[DD-RSH-CAM] SrCaMgAsP (space group Cmc2₁, no. 36): calculated band gap = 1.8 eV
[vdW-DF-cx] corundum V₂O₃, biaxially strained by -3% in the (101̄0) plane, cell otherwise fixed: net magnetization = 0.4 μB/atom
[PET-OMat-S (machine-learned potential)] Ca₆AgAuAl₄ (space group I4/mmm, no. 139): heat of formation = -0.3 eV per atom
[N12] Li2BaSrP2 (space group P-3m1): lowest zone-center optical phonon frequency (negative if imaginary) = 72.90 cm^-1
[r2SCAN meta-GGA] PdTeSe₄ (space group P2/m, no. 10): calculated density = 6.329 g/cm³, mean nearest-neighbour (NN) spacing = 2.541 angstrom, a = 4.761 angstrom, length of lattice vector b = 3.855 angstrom, cell length c = 7.866 angstrom, β angle of the conventional unit cell = 91.67 °
[r²SCAN+rVV10] Cs₂Hg₃Zr₂S₈ (space group P1̄, no. 2): electron effective mass = 0.60 m0
[DFT-LDA] Mg₂Ni₃Si Laves phase: atomic volume = 13 A^3/atom
[r²SCAN+rVV10] NbWSe4 (space group Cm): average Se-site bond length (3 nearest neighbors) = 2.591 angstrom
[WC] Cd₃ZnS₂Te₂ (space group P3m1, no. 156), at a pressure of 6 GPa (remark: doubtful: the gap is so narrow that the bands may be crossed or inverted): calculated band gap = 0.1 eV
[DFT (PBEsol)] HfPd₂Al (space group P4/mmm, no. 123): D(E) averaged from about 0.4 eV below to about 0.4 eV above EF = 0.637 states/eV per atom, G_VRH = 40.96 GPa, VRH Young's modulus = 113.6 GPa, frequency of the highest optical mode at Γ in the computed cell = 282.2 cm^-1, ΔE (vs. Fm3̄m phase) = 52.42 meV atom⁻¹, ν (Hill average) = 0.387
[r2SCAN meta-GGA] V3Pd (space group Cmmm): a = 3.077 angstrom, length of lattice vector b = 4.280 angstrom, cell length c = 8.275 angstrom, calculated density = 7.900 g/cm³, mean nearest-neighbour (NN) spacing = 2.547 angstrom
[r2SCAN meta-GGA] NaLiSeO₄ (space group I4̄, no. 82): atomic volume = 15 A^3/atom
[r²SCAN+D3(BJ)-ATM] MgCdHg₂Se₄ (space group Pm, no. 6): heat of formation = -0.7 eV per atom
[PET-OMat-S (machine-learned potential)] GaAlPSb (space group P3m1, no. 156): G_VRH = 31.22 GPa, VRH Young's modulus = 79.43 GPa, elastic stiffness coefficient c11 = 106.4 GPa, elastic stiffness coefficient c12 = 40.46 GPa, elastic stiffness coefficient c13 = 26.74 GPa, elastic stiffness coefficient c33 = 122.2 GPa
[HISS] CdP4 (space group P21/c), on the lattice of MgP4: calculated band gap = 1.0 eV [experimental value: unstrained CdP4 (monoclinic, P21/c): band gap = 1.0 eV]
[PBEsol+DMFT] Zr4PdLi (space group P4/mmm): maximum long-time d-shell magnetic moment in the paramagnetic phase = 0.012 μ_B, maximum short-time (τ = 0) d-shell moment = 0.782 μ_B, quasiparticle mass enhancement = 1.004
[HSE06 hybrid DFT] VIrSi (space group F4̄3m, no. 216) (remark: without LO-TO splitting): ω_max(Γ) = 335 cm^-1
[DFT (PBEsol)] TlCu₃O₂ (space group P3̄m1, no. 164) (remark: doubtful: it relaxed to a cell whose proportions differ from the given one's by over 8%): heat of formation = -0.4 eV per atom
[EAM (force field)] Ti4PdAg (space group Cmmm) (remark: doubtful: it relaxed to a cell whose proportions differ from the given one's by over 8%): atomic volume = 17 A^3/atom
[vdW-DF2] Ir₂CuZn (space group P4mm, no. 99), uniaxial strain ε = -0.75% along [100]: D(E) averaged from about 0.2 eV below to about 0.2 eV above EF = 0.867 states/eV per atom, mean carrier speed at the Fermi energy = 3.178 10⁵ m/s, strain energy = 0.452 meV atom⁻¹, σ (uniaxial, tension positive) = -1.428 GPa
[DFT (PBEsol)] KGaTe₂ (space group I4/mcm, no. 140): bulk modulus K = 21 GPa
[DFT (PBEsol)] CsK₂Au₃ (space group P4/mmm, no. 123): heat of formation = -0.1 eV per atom
[DD-RSH-CAM] Sc₂InAlN₄ (space group P2/m, no. 10): calculated minimum direct energy gap = 2.952 eV
[r2SCAN meta-GGA] ZrV₂Ga₄ (space group I4/mmm, no. 139): heat of formation = -0.5 eV per atom
[HSE06 hybrid DFT] MgCdSSe (space group P6₃mc, no. 186): atomic volume = 26 A^3/atom
[HSE06 hybrid DFT] Ti4ZnPd (space group Cmmm): calculated band gap = 0.0 eV
[HSE06 hybrid DFT] In₄AlN₂Sb₃ (space group R3m, no. 160): heat of formation = 0.2 eV per atom
[MACE-MPA-0 (machine-learned potential)] Na2HfWO6 (space group R-3): G_VRH = 33.11 GPa, VRH Young's modulus = 91.24 GPa, elastic stiffness coefficient c11 = 226.8 GPa, elastic stiffness coefficient c12 = 71.14 GPa, elastic stiffness coefficient c13 = 76.72 GPa, elastic stiffness coefficient c33 = 217.1 GPa
[rVV10] Bi₃AlSe₆ (space group R3m, no. 160): heat of formation = -0.4 eV per atom
[DFT (PBEsol)] La₆Zr₃O₂ (space group I4/mmm, no. 139): heat of formation = -0.6 eV per atom
[rev-vdW-DF2] Sn₂HfTe₆ (space group C2/m, no. 12): lowest zone-center optical phonon frequency (negative if imaginary) = 24.19 cm^-1
[SevenNet-0 (machine-learned potential)] Sr₂AlBiO₆ (space group I4/m, no. 87): lowest zone-center optical phonon frequency (negative if imaginary) = -50.42 cm^-1